Simulation summary

intermetallic MgHf2Zr (No. 25), neutral vacancy on the hafnium sublattice (site 3 of 4), cell size N_atoms = 24 by GGA-PBEsol => D(E) averaged from about 0.4 eV below to about 0.4 eV above E_F 1.096 states/eV per atom
niobium tungsten molybdenum sulfide (NbWMo2S8) (No. 25) by GFN1-xTB (tight binding) => D(E) averaged from about 0.4 eV below to about 0.4 eV above E_F 0.288 states/eV per atom
rutile-type ruthenium dioxide, neutral nitrogen interstitial defect, 24-atom simulation cell, +1% equibiaxial strain parallel to (001) by BLYP => D(E) averaged from about 0.4 eV below to about 0.4 eV above E_F 0.569 states/eV per atom
Ge8PbSi3Sn2 (No. 8) by r²SCAN (remark: doubtful) => D(E) averaged from about 0.4 eV below to about 0.4 eV above E_F 0.092 states/eV per atom